DFT results

| compound | case | theory | remark | desorption energy of the etch product [eV] |
|---|---|---|---|---|
| (110) facet of MgF2 | reaction Mg(dmae)2* → Mg vacancy + Mg(dmae)2(g) (dmae = 2-dimethylaminoethoxide) at a top Mg atom (originally bonded to 5 F), simulation cell with a 1.58 nm² cross-section parallel to the surface | RPBE//r2SCAN+rVV10 | not checked against measurements; a state may be metastable | 2.61 |
| (100)-oriented β-ZrF4 surface | reaction Zr(acnac)3* + F* → Zr vacancy + ZrF(acnac)3(g) (acnac = 4-iminopent-2-en-2-olate) at a top Zr atom (originally bonded to 6 F), simulation cell with a 1.54 nm² cross-section parallel to the surface | RPBE//r2SCAN+rVV10 | not checked against measurements; a state may be metastable; crowded by its periodic images | -1.72 |
| alpha-AlF3 (01-12), 6-fold coordinated site | reaction Al(CH3COO)2* + F* → Al vacancy + AlF(CH3COO)2(g) at a top Al atom (originally bonded to 6 F), simulation cell with a 1.92 nm² cross-section parallel to the surface | r2SCAN+rVV10 | not checked against measurements; a state may be metastable | 7.00 |
| ScF3(100) at its fivefold site | reaction Sc(N2H4)2* + 3 F* → Sc vacancy + ScF3(N2H4)2(g) at a top Sc atom (originally bonded to 5 F), 1.62 nm² cell | r2SCAN+rVV10 | not checked against measurements; a state may be metastable; includes a rearrangement of the surface; the vacancy's form may be peculiar to r2SCAN+rVV10 | 5.94 |
| HfO2(-111) (monoclinic, fluorinated surface, 18.3 F/nm²) | reaction Hf(OiPr)3* + F* → Hf vacancy + HfF(OiPr)3(g) at a top Hf atom (originally bonded to 6 F; already out on the surface, 6.3 Å from its lattice site), for a reconstructed variant of the surface, lateral cell area 1.31 nm² | HSE06-D3(BJ)//r2SCAN+rVV10 | not checked against measurements; includes a rearrangement of the surface; the surface has many rebuilt forms, and lower ones may exist; the surface is metastable, as it has a lower form | 3.64 |
| amorphous HfOF2 | reaction Hf(NMe2)3* + F* → Hf vacancy + HfF(NMe2)3(g) at a top Hf atom (originally bonded to 6 F), 1.39 nm² cell | ωB97M-V//r2SCAN+rVV10 | not checked against measurements; one site of one small amorphous model | 4.10 |
| α-PdCl2 (110) | reaction Pd(en)* + 2 Cl* → Pd vacancy + PdCl2(en)(g) (en = ethylenediamine) at a top Pd atom (originally bonded to 4 Cl), simulation cell with a 1.55 nm² cross-section parallel to the surface | HSE06-D3(BJ)//r2SCAN+rVV10 | not checked against measurements | 3.88 |
| (111) facet of CdF2 | reaction Cd(OCH3)2* → Cd vacancy + Cd(OCH3)2(g) at a top Cd atom (originally bonded to 7 F), simulation cell with a 1.50 nm² cross-section parallel to the surface | rev-vdW-DF2//r2SCAN+rVV10 | not checked against measurements; a state may be metastable | 4.10 |
| chlorinated monoclinic HfO2(-111) surface at a Cl coverage of 9.2 nm⁻² | reaction Hf(CH3COO)2* + 2 Cl* → Hf vacancy + HfCl2(CH3COO)2(g) at a top Hf atom (originally bonded to 4 O and 3 Cl), simulation cell with a 1.31 nm² cross-section parallel to the surface | ωB97M-V//r2SCAN+rVV10 | not checked against measurements; includes the strain of a crowded layer; may include a rearrangement of the surface | 3.19 |
| (110) facet of CuCl | reaction Cu(NMe3)* + Cl* → Cu vacancy + CuCl(NMe3)(g) at a top Cu atom (originally bonded to 3 Cl), simulation cell with a 1.60 nm² cross-section parallel to the surface | r2SCAN+rVV10 | not checked against measurements; the whole slab distorted, so it may not be the real surface | 1.91 |
| unpassivated NiO(100) surface | reaction NiCl2(py)* + 2 H* (on O) → Ni vacancy holding 2 H + NiCl2(py)(g) (py = pyridine) at a top Ni atom (originally bonded to 5 O), simulation cell with a 1.38 nm² cross-section parallel to the surface | rev-vdW-DF2//r2SCAN+rVV10 | not checked against measurements | 2.63 |
| fluorinated anatase TiO2 (101) slab with 10.3 F atoms per square nanometre | reaction TiI2* + 2 F* → Ti vacancy + TiF2I2(g) at a top Ti atom (originally bonded to 4 O and 2 F), simulation cell with a 1.16 nm² cross-section parallel to the surface | r2SCAN+rVV10 | not checked against measurements; a state may be metastable | 3.34 |
| ZnF2(110) with a single extra ZnF2 formula unit | reaction Zn(Me2amd)2* → Zn(Me2amd)2(g) (Me2amd = N,N'-dimethylacetamidinate) at the added Zn atom (originally bonded to 5 F), simulation cell with a 1.65 nm² cross-section parallel to the surface | rev-vdW-DF2//r2SCAN+rVV10 | not checked against measurements | 2.72 |
| fluorinated MgO(111), with 13.1 F per nm² | reaction Mg(CH3)* + F* → Mg vacancy + MgF(CH3)(g) at a top Mg atom (originally bonded to 3 O and 3 F), simulation cell with a 1.22 nm² cross-section parallel to the surface | rev-vdW-DF2//r2SCAN+rVV10 | not checked against measurements | 5.17 |
| fluorinated β-phase Ga2O3(010) with 11.6 F per square nanometre | reaction Ga(CF3COO)* + 2 F* → Ga vacancy + GaF2(CF3COO)(g) at a top Ga atom (originally bonded to 3 F and 2 O), simulation cell with a 1.37 nm² cross-section parallel to the surface | rev-vdW-DF2//r2SCAN+rVV10 | not checked against measurements; the surface is metastable, as it has a lower form | 4.54 |
| (111) facet of CaF2 | reaction CaI* + F* → Ca vacancy + CaFI(g) at a top Ca atom (originally bonded to 7 F), simulation cell with a 1.52 nm² cross-section parallel to the surface | RPBE//r2SCAN+rVV10 | not checked against measurements | 4.33 |
| Ni(111) with an adatom | reaction Ni(CO)3* → Ni(CO)3(g) at the added Ni atom (originally bonded to 3 Ni), 1.30 nm² cell | r2SCAN+rVV10 | not checked against measurements; a ligand lies nearer to the terrace than to the adatom; a state may be metastable | 3.23 |
| BaF2(111) | reaction BaH2* → Ba vacancy + BaH2(g) at a top Ba atom (originally bonded to 7 F), 1.48 nm² cell | r2SCAN+rVV10 | not checked against measurements | 5.83 |